Computed values

| Compound | Space group | Theory | V/N [Å3/atom] |
|---|---|---|---|
| HfMo3N4 | P-6m2 | GGA-PBEsol | 10.2 |
| AlRu2W | Fm-3m | LDA | 13.7 |